DFT results

At the DFT (LDA) level, a 2D form of SnGeTe4 shows a work function of 5.32 eV.

According to DFT (r2SCAN), a 2D form of WMoTe2S2 (biaxially strained in plane by +4.8%) has a work function of 5.21 eV.

According to DFT (LDA), a sheet of Sn3SSe3Te2 (remark: doubtful) has a work function of 5.80 eV.

According to DFT-PBEsol, a 2D form of ZrSnSe4 has a work function of 5.84 eV.

At the rSCAN level, a 2D form of Re2SSe3 (remark: doubtful) shows a work function of 4.63 eV.

At the DFT-PBEsol level, a 2D form of NbW2S6 shows a work function of 5.79 eV.

At the PW91 level, a 2D form of SnTe2 shows a work function of 5.19 eV.

At the DFT-PBEsol level, a 2D form of V2MoReS8 (ε_yy = +4.5%, other strain components zero, y in-plane and ⊥ shortest lattice vector) shows a work function of 5.88 eV.

According to DFT-PBEsol, a 2D form of VOCl (biaxially strained in plane by -2%) has a work function of 5.06 eV.

According to MS2, a 2D form of TiGeS2Se2 has a work function of 6.08 eV.

At the DFT-PBE level, a 2D form of WVS4 (biaxially strained in plane by +3%) shows a work function of 5.94 eV.

At the DFT-PBE level, a 2D form of Nb5S8 (biaxially strained in plane by +1.6%) shows a work function of 5.95 eV.